DFT results

HSE06 gives AuPH in C2/c a calculated lowest direct bandgap of 4.11 eV.

r2SCANh gives Mg2SnP2Te in Cmc2_1 an enthalpy of formation of -0.61 eV per atom.

r2SCAN+U predicts that NaCo2(SeO4)2(OH)2 in P-1 has an enthalpy of formation of -1.13 eV per atom.

PBEsol+U+V (U and V by linear response) gives FeF3 in R32 (element: Fe) a PBEsol+U+V band gap of 4.17 eV.

As measured, Ge (Fd-3m) has a cohesive energy of 3.85 eV per atom (experimental). As measured, Ge (diamond, Fd-3m) has a density of 5.32 g/cm³ (298 K). r2SCAN gives R8 germanium a calculated density of 5.78 g cm⁻³, an energy relative to competing phases of 177 meV/atom, a cohesive energy of the solid of 3.70 eV per atom and a N(E_F) of 0.07 per eV per atom.

r2SCAN gives La2PtSn6 in Cmmm a total magnetic moment per atom of 0.00 μ_B/atom.

r2SCAN gives HfRh3 in Pm-3m (spin-restricted) an enthalpy of formation of -0.78 eV per atom.

PBE predicts that Ta5SiC4 in P-6m2 (spin-restricted) has an enthalpy of formation of -0.56 eV per atom.

r2SCAN+U predicts that LiMnFeO3 in C222 has a total magnetic moment per atom of 0.00 μ_B/atom.

r2SCAN predicts that MnFeB in C2/m has a calculated density of 7.14 g cm⁻³, an energy relative to competing phases of 87 meV/atom, a cohesive energy of the solid of 4.92 eV per atom and a N(E_F) of 0.39 per eV per atom.

HSE06 gives CsAgBr2 in P4/nmm a total magnetic moment per atom of 0.00 μ_B/atom.

r2SCAN+rVV10 predicts that CaIr2O4 in R-3m has a V/N of 11.2 Å³/atom.

r2SCAN gives HfCo6 in P-6m2 an enthalpy of formation of -0.08 eV per atom.

r2SCAN predicts that VGa3 in C2/m (spin-restricted) has a calculated density of 7.29 g cm⁻³, a cohesive energy of the solid of 3.42 eV per atom and a N(E_F) of 0.547 per eV per atom.

r2SCAN+rVV10 predicts that Fe4Br2Cl13 in P-1 has a V/N of 24.8 Å³/atom.

In the lab, Li2WO4 (R-3) shows an optical gap of 3.5 eV (indirect allowed Tauc fit, UV-Vis Kubelka-Munk Tauc plot). an optimally tuned hybrid with spin-orbit coupling predicts that lithium tungsten oxide-IV has a calculated band gap of 6.12 eV.

r2SCAN predicts that Tl2La2Ti3O10 in C2/m has a bulk modulus B of 72 GPa.

HSE06 gives ZnCN2 in R-3m an enthalpy of formation of -0.01 eV per atom.

r2SCAN predicts that BaMg2Cu2Sn2 in R-3m has a V/N of 24.0 Å³/atom.

PBEsol predicts that CoPdZn2 in Fm-3m has a calculated band gap of 0.00 eV.

r2SCAN predicts that ordered Cs0.5K0.5HgF3 in P6_3/mmc has an enthalpy of formation of -2.11 eV per atom.

r2SCAN+U predicts that NaVF3 in R-3 has a total magnetic moment per atom of 0.00 μ_B/atom.

r2SCAN gives NaMn4HO4 in I-4 a maximum atomic magnetic moment μ_max of 3.63 Bohr magnetons, a saturation magnetisation μ_0M_s of 0.00 T and a FM stabilisation energy against the most favourable competing order of -282 meV per magnetic atom.

r2SCAN gives CeRhPt2 in P3_121 a V/N of 17.3 Å³/atom.